{"formula": "HfZrSn₂S₄Se₄", "sg": "No. 12", "case": "substitutional N on the S site (NS) (next to 2 Sn and 1 Zr), 25% N substitution", "xc": "PBE+D3(BJ)", "calculated HOMO-LUMO gap [eV]": 0.000}
{"formula": "ordered Sb₂S₁.₅Te₁.₅", "sg": "No. 8", "case": "nanosheet, 2 monolayers", "xc": "r2SCAN+D3(BJ)", "remark": "doubtful", "EA [eV]": 4.16}
{"formula": "CsCoCl₃", "sg": "No. 194", "xc": "MACE-MPA-0 (machine-learned potential)", "largest normal-mode wavenumber at the simulation cell's Brillouin-zone center [cm^-1]": 246.6}
{"formula": "RbLiCu2Te2", "sg": "P-3m1", "case": "neutral Cu-on-Li antisite, 24-atom cell", "xc": "PBE", "calculated largest energy gap near the Fermi level [eV]": 0.308, "calculated HOMO-LUMO gap [eV]": 0.308}